Ni3B2 (P4/mbm, No. 127), dilute Mn impurity by r2SCAN meta-GGA → heat of solution of Mn on Ni's site -0.74 eV, heat of solution of Mn on Ni's site at saturation -0.06 eV, change of volume by one atom of Mn on Ni's site 1.7 Å³